[r²SCAN ΔSCF on r²SCAN+rVV10 geometries] hydroxylated m-HfO2(-111) with terminal and bridging OH coverages of 2.3 and 2.3 nm⁻², F atom (bonded to Ta; accepting an H bond from O; one of 3 alike) of intact adsorbed TaF5, coverage 0.76 per nm² (remark: not checked against measurements; partly dissociated, with a bond stretched by over 18%; a bond of the surface opens): F 1s core-electron binding-energy shift relative to molecular TaF5 in the gas phase, F bound to Ta, mean over 5 atoms = -2.99 eV, ΔBE_i(F 1s) vs. gas-phase TaF5 (F bonded to Ta), mean over 5 such atoms = -1.61 eV, final-state (screening) contribution to the F 1s binding-energy shift relative to F bonded to Ta in gaseous TaF5, averaged over 5 such atoms = -1.38 eV
[HSE06 ΔSCF on r²SCAN geometries] rhombohedral LaAlO3 (space group R-3c), F on O's site next to Sr on La's site, charge 0, atom: F with 2 Al at 2.01 to 2.02 Å, 1 Sr at 2.54 Å and 3 La at 2.75 to 2.91 Å, part of the defect (remark: such values missed their lab check, which had only other elements): F 1s core-level binding energy shift relative to substitutional F on the O site in charge state +1 = -0.24 eV
[PBEsol ΔSCF on r²SCAN+rVV10 geometries] Si(100)-(2×1), with one F on each dimer atom, F atom (in CF2; bonded to C; one of 2 alike) of reacted CF2 (inserted into a surface Si-Si bond), coverage 0.85 per nm² (remark: not checked against measurements; other products may be lower): F 1s XPS chemical shift referenced to the F atom bonded to C in the free CF2 molecule = -3.42 eV
[HSE06 ΔSCF on r²SCAN+rVV10 geometries] hydroxyl-terminated α-Al2O3(0001) at a bridging OH coverage of 15.3 nm⁻², F atom (in a molecule with no bond to the surface; bonded to H; accepting 2 H bonds from O, donating an H bond to O) of intact adsorbed HF, coverage 0.73 per nm² (remark: not checked against measurements): F 1s XPS chemical shift referenced to the F atom bonded to H in the free HF molecule = -4.64 eV
[HSE06 ΔSCF on r²SCAN+rVV10 geometries] bare (-111) surface of monoclinic ZrO2, F atom (bonded to Si; F-Si 1.58 Å) of intact adsorbed SiF4, coverage 0.75 per nm² (remark: not checked against measurements; at best metastable, as a reacted form is lower): F 1s XPS chemical shift referenced to the F atom bonded to Si in the free SiF4 molecule = -3.18 eV
[HSE06 ΔSCF on r²SCAN+rVV10 geometries] bare GaN(10-10), F atom (bonded to Ga of the surface; F-surface Ga 1.75 Å) of reacted SF6 (split into F3S (on N), F (on N) and 2 × F (on Ga)), coverage 1.01 per nm² (remark: not checked against measurements; other products may be lower): F 1s XPS chemical shift referenced to the F atom bonded to S in the free SF6 molecule = -6.53 eV
[HSE06 ΔSCF on r²SCAN geometries] alpha-SnO (space group P4/nmm, #129), fluorine-vacancy pair (F_O–V_O), charge +1, atom: F with 4 Sn at 2.30 to 2.44 Å and 3 O at 2.57 to 2.62 Å, part of the defect (remark: such values missed their lab check, which had only other elements): F 1s core-level binding energy shift relative to substitutional F on the O site in charge state +1 = -0.14 eV
[PBEsol ΔSCF on r²SCAN+rVV10 geometries] clean wz-ZnO(10-10) surface, F atom (in F5Mo; bonded to Mo, and to Zn of the surface; F-Mo 2.01 Å, F-surface Zn 1.94 Å) of reacted MoF6 (split into F5MoO (with O from the slab, on Zn) and F (on Zn)), coverage 0.75 per nm² (remark: not checked against measurements; other products may be lower): F 1s XPS chemical shift referenced to the F atom bonded to Mo in the free MoF6 molecule = -2.35 eV
[PBEsol ΔSCF on r²SCAN+rVV10 geometries] bare Al(111), F atom (bonded to C; one of 6 alike) of intact adsorbed hexafluoroacetylacetone (enol), coverage 0.91 per nm² (remark: not checked against measurements; the hole is probably overscreened in this small cell): core-level F 1s binding-energy shift (relative to F bonded to C in gaseous Hhfac, a mean over 6 such atoms, after adding the adsorbate-free surface's work function) = -2.04 eV
[PBEsol ΔSCF on r²SCAN+rVV10 geometries] bare (111) surface of cubic bixbyite Y2O3, F atom (bonded to 3 Y of the surface) of reacted MoF6 (split into F5Mo (on O and Y) and F (on Y)), coverage 0.52 per nm² (remark: not checked against measurements; other products may be lower): F 1s XPS chemical shift referenced to the F atom bonded to Mo in the free MoF6 molecule = -4.38 eV
[r²SCAN ΔSCF on r²SCAN+rVV10 geometries] bare (111) surface of cubic bixbyite In2O3, F atom (in FXe; bonded to Xe) of reacted XeF2 (split into FXe (on O) and F (on In)), coverage 0.56 per nm² (remark: not checked against measurements; other products may be lower; less sure, as electrons probably drifted into a level that the hole pulls down; a charge-transfer final state, so the main line may lie higher): F 1s XPS chemical shift referenced to the F atom bonded to Xe in the free XeF2 molecule = -2.62 eV, F 1s BE shift due to final-state effects, referenced to F bound to Xe in XeF2 vapor = -1.78 eV
[PBEsol ΔSCF on r²SCAN+rVV10 geometries] hydroxylated anatase TiO2(001), with 4.7 terminal OH per nm², F atom (bonded to Mo, and to Ti of the surface; F-Mo 2.06 Å, F-surface Ti 2.03 Å) of intact adsorbed MoF6, coverage 0.78 per nm² (remark: not checked against measurements; the real surface's full reconstruction is left out; at best metastable, as a reacted form is lower): F 1s XPS chemical shift referenced to the F atom bonded to Mo in the free MoF6 molecule = -2.29 eV